[PW91] ordered Sn0.5Ge0.5Te in Cm: calculated band gap E_g = 0.23 eV
[GGA-PBE] MoPAs in Cmc21: cell length a = 3.205 Å, lattice constant b = 11.56 Å, lattice parameter c = 5.176 Å, ρ_calc = 6.993 g/cm³, average distance from each atom to its closest neighbor = 2.372 Å, shortest interatomic distance = 2.316 Å
[PET-OMat-S (machine-learned potential)] ordered Ta0.25Nb0.75Se2 in P2/m, Sb substitutional on Nb (site 1 of 2), on 1 of 6 sublattice sites: substitution energy E_sub = 2.00 eV
[DFT-LDA] GeSi3Sn2 in Imm2: calculated band gap E_g = 0.00 eV
[GGA-PBEsol] LaSc2GaO6 in R3: ρ_calc = 5.520 g/cm³, average distance from each atom to its closest neighbor = 2.045 Å, cell length a = 5.419 Å, lattice parameter c = 14.00 Å, mean nearest-neighbour (NN) distance of scandium for a coordination number of 6 = 2.117 Å
[GGA-PBEsol] Si2N2O in Cmc21, (010) surface, 5.5 Å film (remark: doubtful: it includes the strain energy of another functional's geometry): surface energy γ = 2.15 J m-2
[GGA-PBE] CdSnTe3 in R3m: density of states within about 0.2 eV of the Fermi energy = 0.552 states/eV per atom
[GGA-PBEsol] CdIn4O8Zn in F-43m: calculated band gap E_g = 1.00 eV
[GGA-PBEsol] MnZn(110) in Pm-3m, 8.3 Å thick layer: average distance from each atom to its closest neighbor = 2.562 Å, vertical distance between the film's topmost and bottommost nuclei = 6.691 Å, shortest interatomic distance = 2.558 Å
[r²SCAN] ordered W0.25Mo0.75N in P-6m2: density of states within about 0.4 eV of the Fermi energy = 0.382 states/eV per atom
[revTPSS] Al2GaN3 in P63mc, neutral Al vacancy defect (site 2 of 2), 48-atom cell, μ_i = μ_i(pure element) (remark: doubtful: it includes the strain energy of another functional's geometry): E_form = 8.77 eV
[GGA-PBEsol] Al5Cu2Ni3 in C2/m: density of states within about 0.4 eV of the Fermi energy = 0.333 states/eV per atom, E_mix (ref. AlCu and AlNi, both C2/m) = -16.85 meV atom⁻¹
[PBE+D3(BJ)] MoVS4 in P-6m2: density of states within about 0.4 eV of the Fermi energy = 0.295 states/eV per atom, spin polarization near E_F = -19.08 %, largest on-site spin moment = 0.604 μB
[SevenNet-l3i5 (machine-learned potential)] BaHfO9Sr2Ti2 in P-3m1: cell volume per atom = 13.2 Å^3/atom
[PBE+D3(BJ)] InSb3Te6 in Cm, two-dimensional crystal, 2-layer stack: cleavage energy E_cl = 0.48 J m-2
[rev-vdW-DF2] ordered W0.5Mo0.5S2 in Pmma: cell volume per atom = 18.1 Å^3/atom